{"formula": "Zr6RuRh", "sg": "I4/mmm", "case": "-2.4% equibiaxial strain in (001)", "xc": "r2SCAN meta-GGA", "unit cell dimension a [angstrom]": 4.548, "length of lattice vector c [angstrom]": 15.30, "mass per unit volume [g/cc]": 7.884, "average nearest-neighbor distance ⟨d_NN⟩ [angstrom]": 2.892, "distance from zirconium to the closest atom in its first coordination shell [angstrom]": 2.815, "d_max from Zr to its first coordination shell [angstrom]": 3.847}
{"formula": "La2NiGaO6", "sg": "C2/m", "case": "ferromagnetic order", "xc": "r2SCAN meta-GGA", "unit cell dimension a [angstrom]": 9.485, "unit cell dimension b [angstrom]": 5.396, "length of lattice vector c [angstrom]": 5.477, "mass per unit volume [g/cc]": 7.164, "average nearest-neighbor distance ⟨d_NN⟩ [angstrom]": 2.006, "β (conventional cell) [deg]": 123.9}
{"formula": "CSe2", "sg": "P4_2/mnm", "case": "under 4 GPa", "xc": "HSE06+D3", "unit cell dimension a [angstrom]": 5.010, "length of lattice vector c [angstrom]": 5.624, "mass per unit volume [g/cc]": 3.998, "average nearest-neighbor distance ⟨d_NN⟩ [angstrom]": 1.678, "average first-shell bond length around the Se site [angstrom]": 1.678}
{"formula": "C18H10S4", "sg": "P-1", "case": "under 2 GPa", "xc": "r²SCAN+D3(BJ)", "unit cell dimension a [angstrom]": 6.803, "unit cell dimension b [angstrom]": 7.072, "length of lattice vector c [angstrom]": 7.935, "mass per unit volume [g/cc]": 1.732, "average nearest-neighbor distance ⟨d_NN⟩ [angstrom]": 1.237, "distance from sulfur to the closest atom in its first coordination shell [angstrom]": 1.643}
{"formula": "LaSH", "sg": "P-6m2", "case": "under 6 GPa", "xc": "HSE06 hybrid DFT", "unit cell dimension a [angstrom]": 3.916, "length of lattice vector c [angstrom]": 3.844, "mass per unit volume [g/cc]": 5.593, "average nearest-neighbor distance ⟨d_NN⟩ [angstrom]": 2.497, "distance from hydrogen to the closest atom in its first coordination shell [angstrom]": 2.261, "d_max from H to its first coordination shell [angstrom]": 2.261}
{"formula": "Hf4AuGeC2", "sg": "P-6m2", "case": "-1.5% equibiaxial strain in (0001)", "xc": "r2SCAN meta-GGA", "unit cell dimension a [angstrom]": 3.244, "length of lattice vector c [angstrom]": 13.87, "mass per unit volume [g/cc]": 13.24, "average nearest-neighbor distance ⟨d_NN⟩ [angstrom]": 2.417, "distance from carbon to the closest atom in its first coordination shell [angstrom]": 2.255, "d_max from C to its first coordination shell [angstrom]": 2.273}
{"formula": "WTi2Si2C5", "sg": "R3m", "case": "under 10 GPa", "xc": "r2SCAN meta-GGA", "unit cell dimension a [angstrom]": 3.130, "length of lattice vector c [angstrom]": 40.44, "mass per unit volume [g/cc]": 5.746, "average nearest-neighbor distance ⟨d_NN⟩ [angstrom]": 1.916, "distance from silicon to the closest atom in its first coordination shell [angstrom]": 1.853, "d_max from Si to its first coordination shell [angstrom]": 1.900}
{"formula": "ordered W0.5Mo0.5S2", "sg": "P-6m2", "xc": "rev-vdW-DF2", "unit cell dimension a [angstrom]": 3.169, "length of lattice vector c [angstrom]": 12.36, "mass per unit volume [g/cc]": 6.304, "average nearest-neighbor distance ⟨d_NN⟩ [angstrom]": 2.413}